DFT results

Within HSE06 hybrid DFT, an yttrium-for-germanium substitution in rutile germania (charge 0, spin 1/2, about Cs symmetry, nucleus: Ge with 6 O at 1.88 to 1.91 Å, 4.28 Å from the atom with the most spin, mean of 2 alike) (remark: the isotropic part lacks core polarization) is found to have a ⁷³Ge hyperfine principal value A_1 (ordered by increasing magnitude) of 1.15 MHz, a principal HFCC A(⁷³Ge), intermediate in magnitude of 1.44 MHz and a principal component of A(⁷³Ge) with the largest absolute value of 1.45 MHz.